DFT results

As measured, WSi2 (I4/mmm) has a work function of 4.7 eV (300 K). Within PW91, the (001) facet of tetragonal WSi2 (I4/mmm, No. 139) (7.8 Å thick) is found to have an electron work function of 4.54 eV.
Within r²SCAN+D3(BJ), a sheet of PbSiAs2 (R3m) (1 layer) (remark: doubtful: it includes the strain energy of another functional's geometry) is found to have a ΔEf of 0.10 eV per atom.
A two-dimensional crystal of niobium tungsten molybdenum sulfide NbWMo2S8 (Pm, No. 6) (2 layers thick) was studied in RPBE, where its DOS near EF (about ±0.2 eV) equals 0.308 states/eV per atom.
Within PBE, the (100) facet of Zr-Ga compound Zr3Ga2 (P4/mbm, No. 127) (7.3 Å thick) (remark: doubtful: it includes the strain energy of another functional's geometry) is found to have an E_surf of 2.06 J/m².
Within PBE+D3(BJ), ordered W0.5Mo0.5Te2 (Pmn2_1, No. 31) is found to have a ΔEf of -0.17 eV per atom.
Pt2GeSi (Pmma) was studied in PBE, where its atomic volume equals 15.6 Å³/atom.
Within vdW-DF-C09, the (11-20) facet of lithium tantalum niobium oxide Li2TaNbO6 (R-3, No. 148) (5.2 Å thick) is found to have an electron affinity (EA) of 3.48 eV.
N substituting for C (site 2 of 2) in 4H-SiC (P63mc) (under -1% of biaxial strain in the (0001) plane, 1 in 16) was studied in LDA (remark: doubtful), where its cell spin magnetic moment equals 0.001 Bohr magnetons and its largest on-site spin moment equals 0.000 Bohr magnetons.
The (010) facet of Ge2 Mo1 Si4 W2 (C2/m, No. 12) (4.6 Å thick) was studied in r2SCAN, where its E_surf equals 2.06 J/m².
The (001) facet of ordered Hf0.5Ti0.5N (Pmmn, No. 59) (18.7 Å thick) was studied in PBE, where its DOS near EF (about ±0.2 eV) equals 0.470 states/eV per atom.
A neutral interstitial carbon atom in W-Mo compound WMo5 (P4/mmm, No. 123) (Mo-rich environment, 24 atoms per supercell) was studied in WC (remark: doubtful: it includes the strain energy of another functional's geometry), where its defect formation enthalpy ΔHf equals 1.91 eV.
Within r²SCAN+D3(BJ), PdNb2O3S3 (Cm) is found to have a cell parameter a of 11.24 angstrom, a unit-cell parameter b of 3.064 angstrom and a c lattice constant of 9.334 angstrom.
ordered Mg0.8Zn0.2O (C2/m, No. 12) was studied in PBEsol, where its frequency of the lowest Γ-point optical mode (negative values denote imaginary frequencies) equals 146.2 cm-1.
Fe substituting for Ti in HfTiH4 (R-3m) (1 in 4) was studied in PBEsol (remark: doubtful: it includes the strain energy of another functional's geometry), where its energy of substitution equals 2.17 eV.
Within PBEsol, a neutral Si vacancy (site 4 of 4) in MoSi2C3 (P3m1) (48-atom cell) is found to have an avg. 1NN radial relaxation around the defect (+ outward, − inward) of 0.168 angstrom and a largest atomic shift in the host crystal of 0.205 angstrom.
The (10-10) surface of MoN (P63/mmc) (4.9 Å film) was studied in PBEsol, where its DOS near EF (about ±0.2 eV) equals 0.538 states/eV per atom.